Calculated properties

r2SCAN run on scandium ruthenium germanide (ScRu2Ge2) in P4/nmm finished: net spin moment = 0.0 μ_B/atom
r2SCAN run on copper gallium aluminum oxide (Cu2GaAlO4) in P-3m1 finished: net spin moment = 0.0 μ_B/atom
r2SCAN run on Ba6V4SeS15 in R3m finished: net spin moment = 0.0 μ_B/atom
r²SCAN+rVV10 run on Sc2Zr8Ir9AuSb10 in Cm finished: net spin moment = 0.0 μ_B/atom
r2SCAN run on Pb9Cu4Se9S2 in C2/m finished: net spin moment = 0.0 μ_B/atom
r2SCAN run on intermetallic Hf2Mn3Co in P4_332 finished: net spin moment = 1.4 μ_B/atom
r2SCAN run on Sc6As5Se in C2/m finished: net spin moment = 0.0 μ_B/atom
r2SCAN run on YSbO4 in P2/c finished: net spin moment = 0.0 μ_B/atom
HSE06 run on Bi2ZrO4F2 in P2_1/c finished: net spin moment = 0.0 μ_B/atom
r2SCAN run on lithium aluminum titanium oxide (LiAlTi2O6) in R3 finished: net spin moment = 0.0 μ_B/atom
HSE06 run on InP8N14 in Imm2 finished: net spin moment = 0.0 μ_B/atom
r2SCAN run on thallium indium fluoride (TlInF6) in R-3 finished: net spin moment = 0.0 μ_B/atom
r²SCAN+rVV10 run on intermetallic LaMg2Bi2 in P-3m1 finished: net spin moment = 0.0 μ_B/atom
HSE06 run on bismuth tantalum sulfide (BiTa3S6) in R-3c finished: net spin moment = 0.0 μ_B/atom
PBEsol run on titanium vanadium boride (TiV2B6) in Cmmm finished: net spin moment = 0.0 μ_B/atom
r²SCAN+rVV10 run on tetragonal CsAuCl3 perovskite in I4/mmm finished: net spin moment = 0.0 μ_B/atom
r2SCAN run on Hg2As3P in Pc finished: net spin moment = 0.0 μ_B/atom
vdW-DF3-opt2 run on BHS in R3m finished: net spin moment = 0.0 μ_B/atom
r²SCAN+rVV10 run on ScTh4O4S5 in I4/mmm finished: net spin moment = 0.0 μ_B/atom
r2SCAN run on nickel chromium oxide (NiCrO2) in P2_1/m (remark: the magnetic order is undecided) finished: net spin moment = 0.5 μ_B/atom
r2SCAN run on MgWC2 in R-3m finished: net spin moment = 0.0 μ_B/atom
r²SCAN+rVV10 run on platinum indium telluride (Pt2InTe3) in P-3m1 finished: net spin moment = 0.0 μ_B/atom
r2SCAN run on hafnium zirconium oxide (Hf2ZrO) in Cc finished: net spin moment = 0.0 μ_B/atom
r2SCAN run on intermetallic Ti2Rh5Ga in Pbam finished: net spin moment = 0.0 μ_B/atom
r2SCAN run on TaNbMo2C2N2 in P3m1 finished: net spin moment = 0.0 μ_B/atom
r2SCAN run on scandium titanium nitride (Sc7Ti4N12) in P-1 finished: net spin moment = 0.0 μ_B/atom
r2SCAN run on SrGa2 (strontium digallide) in P6/mmm finished: net spin moment = 0.0 μ_B/atom
r²SCAN+rVV10 run on GeVO4F in P2_1/m finished: net spin moment = 0.0 μ_B/atom
r2SCAN run on TiGeO4 in Cmmm finished: net spin moment = 0.0 μ_B/atom
r2SCAN run on CsAuSiP2 in Cmme finished: net spin moment = 0.0 μ_B/atom
r²SCAN+rVV10 run on lithium indium bismuth antimonide (Li2In2BiSb) in P4/nmm finished: net spin moment = 0.0 μ_B/atom
r²SCANh run on strontium magnesium tin nitride (SrMg3SnN4) in P4_2/m finished: net spin moment = 0.0 μ_B/atom